We ran DFT-r2SCAN on Y3Sc2Al2N7 (I4/mmm) and found that its volume is 12.3 A^3/atom.
When NaAlH4 (Cmcm) is calculated with DFT-HSE06, the computed energy gap is 6.03 eV.